Calculations on the reaction Si-O + HBr → Si-Br + H-O of one molecule with one Si-O bond in porous low-k organosilicate glass (SiCOH) with two methyl groups per three Si atoms (simulated as Si27C18O45H54) (at the bond with the lowest transition state found) with rev-vdW-DF2 on r2SCAN+rVV10 geometries (remark: barely checked against measurements; the glass is a bond-switching model; probably about 0.2 eV too low, to judge by coupled cluster on molecules) yield an activation barrier (from the molecule's lowest state beside the bond) of 0.99 eV.
With transition-state theory on rev-vdW-DF2//r2SCAN+rVV10, we obtain for the reaction [C4H10O3P]* + Ru(PhEt)(Et-chd) → [C4H10O3P]Ru(PhEt)* + Et-chd (Ru(PhEt)(Et-chd) = (1-ethyl-1,4-cyclohexadiene)(ethylbenzene)ruthenium) at a full inhibitor layer of butylphosphonic acid (bound by BuPO3H2 + OH* → PC4H10O3* + H2O; 3.4 per nm²), less one molecule per cell, on amorphous SiO2 with 4.1 OH/nm² (1.45 nm² cell, gas at 10 Pa) (remark: not checked against measurements; a spectator ligand has slipped on or left its metal; from a constrained structure, not a true saddle; one patch of a glass that a learned potential made; the constraint may raise the top; the products lie above the transition state; the separated products may be too high; the slab has a lower form; with estimated vibrations) a log10 of the net rate per site in s⁻¹, ignoring competing reactions (150 °C) of -25.5, a log10 of the net rate per site in s⁻¹, ignoring competing reactions (250 °C) of -20.6 and a log10 of the net rate per site in s⁻¹, ignoring competing reactions (350 °C) of -17.6.
Calculations on the gas-phase reaction InH3 + NH3 → InH2(NH2) + H2 with transition-state theory on CCSD(T)//PBE0-D3(BJ) (remark: not checked against measurements; the barrier from the reactants' complex may be much higher) yield a log10 of the rate per molecule in s⁻¹ under 100 Pa of the co-reactant (200 °C) of -5.1, a log10 of the rate per molecule in s⁻¹ under 100 Pa of the co-reactant (300 °C) of -3.6 and a log10 of the rate per molecule in s⁻¹ under 100 Pa of the co-reactant (400 °C) of -2.5.
With RPBE on rescaled r2SCAN geometries, we obtain for the H_i-N_i defect pair in elemental tantalum in Im-3m (108-site supercell) (remark: not checked against measurements; only an order of magnitude, with no vibrational entropy) a log10 of the equilibrium pairing constant (the pairs' concentration over the product of the lone atoms', all per host atom, in dilute solution at 100 °C) of 1.1 and a log10 of the equilibrium pairing constant (the pairs' concentration over the product of the lone atoms', all per host atom, in dilute solution at 400 °C) of 0.9.
With r2SCAN, we obtain for an O vacancy with added F near the interface of amorphous SiO2 on amorphous InGaZnO4 (model 2) (6.4 Å into the amorphous InGaZnO4 from interface 2) (remark: one site in one model; includes a wider rearrangement of the stack; a lower structure may be missing; not checked against measurements) a binding energy (positive if bound) relative to interstitial F 7.0 Å into the amorphous InGaZnO4 (Fermi level at the VBM of amorphous InGaZnO4) of 0.58 eV, a binding energy (positive if bound) relative to interstitial F 7.0 Å into the amorphous InGaZnO4 (Fermi level at mid-gap of amorphous InGaZnO4) of 1.12 eV and a binding energy (positive if bound) relative to interstitial F 7.0 Å into the amorphous InGaZnO4 (Fermi level at the CBM of amorphous InGaZnO4) of 1.12 eV.
Calculations on the band of the Si-H stretch of SiH bonded to two Si (one mode per cell) at the reacting site after the step H* + H* → H2(g) (with both atoms from the first of two neighbouring top atoms that aren't dimerised (SiH-H and SiH-H); each site atom also has an outer H) on Si(001)-2x1 with a chemisorbed H layer (2.4 nm² cell) with rev-vdW-DF2 (remark: the product may have lower forms) yield a mean length of the stretching bonds of 1.505 Å.
Calculations on Ta on Sn's site in rutile SnO2 in P42/mnm (charge +1) with r2SCAN + T-matrix (remark: not checked against measurements; the defect's scattering is probably a little low; a weak resonance can come from the cell's size) yield a resonant phonon-scattering frequency of 2.4 THz.
Calculations on an O vacancy with added H near the interface of orthorhombic Hf0.5Zr0.5O2(100) on amorphous SiO2 (0.3 Å into the orthorhombic Hf0.5Zr0.5O2 from interface 1) with HISS (remark: one site in one model; the passivant doesn't stay bonded at the defect; includes a wider rearrangement of the stack; its depth differs with its charge; not checked against measurements) yield a passivation reaction energy (negative if exothermic) exchanging atoms with H2 molecules (Fermi level at mid-gap of orthorhombic Hf0.5Zr0.5O2) of -1.17 eV.
Calculations on the nearest metal to an H on metal at an O vacancy holding one H (charge +1) in amorphous In-Zn-O with In:Zn = 1:1 with HSE06 ΔSCF on r2SCAN geometries (remark: not checked against measurements; a learned potential made the glass; some sites include a lasting rearrangement of the glass) yield a scatter (1σ) of the core-level In 3d binding-energy shift (over 6 sites where that is In) of 0.31 eV and a scatter (1σ) of the core-level Zn 2p binding-energy shift (over 6 sites where that is Zn) of 0.12 eV.
With PBEsol, we obtain for a foreign Mn atom on the (111) crystal face of copper in Fm-3m (unreconstructed, with the B step (close-packed, with a triangular microfacet), on the vicinal (332) surface with terraces 11.7 Å wide, one Mn per 7.6 Å of step, with Mn in place of a top-layer Cu atom at the step's foot) (remark: converged only to about 0.04 eV) a change in the work function from the clean surface's of 0.07 eV.
Calculations on the Au_Al defect in alpha-aluminium oxide (charge +2, no free-carrier scattering, 1e20 defects/cm³) with HSE06 (partly with r2SCAN force constants) + T-matrix and Boltzmann transport (remark: the same calculation in r2SCAN missed its lab check on dopants that give free carriers; the defect's scattering is probably a little low) yield a mean phonon-defect scattering rate from the force-constant change alone (2 THz) of 0.55 ns⁻¹, a mean phonon-defect scattering rate from the force-constant change alone (3 THz) of 3.0 ns⁻¹, a mean phonon-defect scattering rate from the force-constant change alone (4 THz) of 9.6 ns⁻¹, a mean phonon-defect scattering rate from the force-constant change alone (6 THz) of 48 ns⁻¹, a mean phonon-defect scattering rate from the force-constant change alone (8 THz) of 84 ns⁻¹ and a mean phonon-defect scattering rate from the force-constant change alone (12 THz) of 140 ns⁻¹.
With ωB97M-V/C-PCM//B3LYP-D4, we obtain for water-induced Ga–O bond scission in aqueous GaF2(H2O)-OGa(OH)2(H2O) (a molecular model of Ga2O3) (3 further explicit waters, in pure water, hydrolysis) (remark: this method missed its lab check; the change with temperature is unreliable; the metal has fewer neighbors than in many solids, so may react far more easily than its film; the metal may hold too few waters; ωB97M-V's barriers on metals are below measured ones; forms with a further bridge, which can be much lower, were left out) a log10 of the Eyring rate per bond in s⁻¹ (80 °C, in pure water) of 6.7 and a log10 of the Eyring rate per bond in s⁻¹ (160 °C, in pure water) of 7.8.
Calculations on the aqueous cleavage of the B-O bond of B(OH)F-OSi(OH)3 (a cluster model of borosilicate glass) by water (3 further explicit waters, in pure water, associative path) with DLPNO-CCSD(T)/CBS//B3LYP-D4 plus ωB97M-V/SMD solvation (remark: this method missed its lab check; the change with temperature is unreliable) yield a log10 of the Eyring rate per bond in s⁻¹ (80 °C, in pure water) of 5.9 and a log10 of the Eyring rate per bond in s⁻¹ (160 °C, in pure water) of 5.5.
Calculations on Sb on B's site in zinc-blende BP in F-43m (neutral, 1e20 defects/cm³) with HSE06 (partly with r2SCAN force constants) + T-matrix and Boltzmann transport (remark: the same calculation in r2SCAN missed its lab check; rough, as its electronic state depends on the k-points) yield a mean phonon-defect scattering rate (1.5 THz) of 1.8 ns⁻¹, a mean phonon-defect scattering rate (2 THz) of 47 ns⁻¹, a mean phonon-defect scattering rate (3 THz) of 87 ns⁻¹, a mean phonon-defect scattering rate (4 THz) of 27 ns⁻¹, a mean phonon-defect scattering rate (6 THz) of 70 ns⁻¹ and a mean phonon-defect scattering rate (8 THz) of 120 ns⁻¹.
With PBEsol (partly with r2SCAN force constants) + T-matrix and Boltzmann transport, we obtain for the K_Si defect in 3C-carborundum (charge +1, 2 unpaired electrons, no free-carrier scattering, 1e20 defects/cm³) (remark: the same calculation in r2SCAN missed its lab check on dopants that give free carriers; the defect's scattering is probably a little low; leaves out scattering by the defect's spin or reorientation) a mean phonon-defect scattering rate (2 THz) of 2.1 ns⁻¹, a mean phonon-defect scattering rate (3 THz) of 190 ns⁻¹, a mean phonon-defect scattering rate (4 THz) of 250 ns⁻¹, a mean phonon-defect scattering rate (6 THz) of 73 ns⁻¹, a mean phonon-defect scattering rate (8 THz) of 130 ns⁻¹ and a mean phonon-defect scattering rate (12 THz) of 110 ns⁻¹.
With r2SCAN+rVV10, we obtain for aminated monoclinic HfO2(001), with 3.8 bridging NH2 and 3.8 bridging OH per nm², after replacing 2.8 NH2 per nm² by Cl (1.05 nm² cell) (remark: a rebuilt layer, which a real surface needn't reach; from a provisional projection; the starting surface has a lower form) a mean Cl-Hf ICOHP (added Cl bonded to 1 Hf) of -4.94 eV and a mean Cl-Hf bond order ICOBI (added Cl bonded to 1 Hf) of 0.78.
With rev-vdW-DF2, we obtain for the reaction Me-amd* → CH3NC(CH3)NCH2* + H* on Ni-terminated δ-Ni2Si(100) (axes b < a < c) (Me-amd: N,N'-dimethylacetamidinate) a C-H distance in the transition state (breaking bond) of 1.55 Å, a magnitude of the transition state's imaginary frequency (rigid slab) of 925 cm-1, a net Bader charge on the adsorbate in the transition state of -0.78 e and a zero-point correction to the forward barrier of -0.16 eV.
With ωB97M-V//ωB97X-D3(BJ), we obtain for the dissociation of gaseous PtBr into Pt and Br atoms (remark: not checked against measurements; a ground state's spin is unsure) a bond dissociation energy at 0 K of 2.89 eV.
Calculations on a Ga atom (bonded to 5 O; 3.76 Å from the defect) at an O vacancy holding two H (charge 0; as two H on metals; the missing O was bonded to 2 In and 1 Ga; nearest metals Ga at 1.9 Å, In at 2.0 Å, In at 2.5 Å, Zn at 3.1 Å and Ga at 3.4 Å) in amorphous InGaZnO4 quenched at 3 K/ps with r2SCAN (remark: such values missed their lab check; a learned potential made the glass) yield a quadrupole coupling C_Q of ⁷¹Ga of 19.3 MHz and a field-gradient asymmetry η of 0.64.
Calculations on oxygen vacancy in Pt(111)/a-ZrO2/Pt(111) stack (3.9 Å from the electrode's outer plane at interface 1, in the amorphous ZrO2, at a site bonded to 3 Zr, 9.9×10¹³ per cm²) with LAK (remark: one site in one model; includes another atom's leaving its site; run without spin) yield a number of Bader electrons that the electrode gains from the defect of 0.83.
With ωB97M-V//ωB97X-D3(BJ), we obtain for dissociative electron ionisation of isolated GaO(OH) (products: GaO, OH⁺, 2 e⁻) (remark: not checked against measurements) a thermochemical threshold energy at 0 K of 16.64 eV.
With CCSD(T)//ωB97X-D3(BJ), we obtain for dissociative electron capture by gaseous SiHBr to give SiH + Br⁻ (remark: not checked against measurements) a thermochemical threshold energy at 0 K of 0.43 eV.
With r2SCAN+rVV10//rev-vdW-DF2, we obtain for AlF2 adsorbed on Al-terminated RuAl(100) (remark: the same calculation in rev-vdW-DF2 missed its lab check) a formation energy (against Al(s), HF(g) and H2(g)) of -3.72 eV.
With r2SCAN-D4//ωB97X-D3(BJ), we obtain for the gas-phase ion-pair formation e⁻ + GeClI3 → GeI3⁺ + Cl⁻ + e⁻ (remark: not checked against measurements) a thermochemical threshold energy at 0 K of 7.48 eV.
Calculations on the reaction H2 → H* + H* (with one H going to the surface's O) on molybdenum (110) surface with an ordered (2×1) oxygen adlayer in three-fold hollows at half-monolayer coverage (1.12 nm² cell, gas at 10 Pa) with transition-state theory on rev-vdW-DF2//r2SCAN+rVV10 (remark: r2SCAN+rVV10 missed its lab check on barriers; the product can fall back, so it assumes a further step that takes 1 s; with estimated vibrations) yield a log10 of the net rate per site in s⁻¹, ignoring competing reactions (150 °C) of -9.1, a log10 of the net rate per site in s⁻¹, ignoring competing reactions (250 °C) of -9.4, a log10 of the net rate per site in s⁻¹, ignoring competing reactions (350 °C) of -9.6 and a log10 of the net rate per site in s⁻¹, ignoring competing reactions (450 °C) of -9.8.
Calculations on monoclinic (P21/c) ZrO2 with Ba on 3.12% of the cation sites and compensating vacancies on 1.56% of the O sites (clamped to the polar phase's (001) plane at +1% biaxial strain, in its own lowest orientation, one quasi-random Zr31BaO63 cell) with HSE06 on r2SCAN+rVV10 geometries (remark: not checked against measurements) yield a calculated band gap (counting any defect levels) of 5.25 eV.
Calculations on the etch step (*N)2(*NH)Hf(NH2) + HF(g) + H2O(g) → (*N)2(*NH)HfF + H2O(g) + NH3(g) (HF replacing NH2, with H2O as the proton's relay; Hf in place of the reacting Si atom; the site also has a dative bond to *NH) on (0001) surface of β-Si3N4 terminated by NH2 (6.0 nm⁻²) and NH (6.0 nm⁻²) (1.50 nm² cell) with r2SCAN+rVV10 yield a length of the new Hf-F bond in the product of 1.96 Å.
With r2SCAN, we obtain for an In atom (bonded to 5 O; 2.65 Å from the defect) at interstitial H (charge -1; as a hydroxyl; nearest metals In at 2.6 Å, In at 2.7 Å, In at 3.0 Å, In at 3.0 Å and In at 3.1 Å) in amorphous indium gallium zinc oxide with an atomic ratio of In:Ga:Zn = 3:1:2 (remark: not checked against measurements; a learned potential made the glass; the structure isn't a minimum in HSE06; it may ionize in a larger cell; metals trap two of the electrons, and in HSE06 such forms are almost never as stable as charge +1; includes a lasting rearrangement of the glass; without the cell's charged background, about 0.2 eV higher per unit of positive charge; with the core hole its sign may differ) an initial-state In 1s binding-energy shift (relative to its element's mean in the defect-free film) of 0.14 eV and an initial-state In 1s binding-energy shift (relative to the same atom without the defect) of -0.29 eV.
Calculations on the gas-phase dissociative electron attachment e⁻ + InMe(dmae) → InMe + dmae⁻ (dmae: 2-dimethylaminoethoxo) with r2SCAN-D4//ωB97X-D3(BJ) (remark: not checked against measurements) yield a thermochemical threshold energy at 0 K of 0.75 eV.
Calculations on Cu migration by the interstitial mechanism in Ti in P63/mmc with r2SCAN (remark: this method missed its lab check) yield an energy of the highest saddle above the substitutional guest of 2.02 eV.
With RPBE//rev-vdW-DF2, we obtain for the H-elimination step cyclo[C(CHCH)CCHCHCH]* → cyclo[C(CCH)CCHCHCH]* + H* on an Rh(211) slab an activation barrier from the adsorbed reactant of 0.53 eV.
Calculations on tungsten silicide in I4/mmm (C11b structure, in biaxial tension in (100), equal strains in the plane, free along its normal) with RPBE yield a mean in-plane true stress (at 0.8% biaxial strain) of 3.91 GPa, a mean in-plane true stress (at 2% biaxial strain) of 9.20 GPa, a mean in-plane true stress (at 4% biaxial strain) of 16.4 GPa, a mean in-plane true stress (at 6% biaxial strain) of 21.7 GPa and a mean in-plane true stress (at 8% biaxial strain) of 25.6 GPa.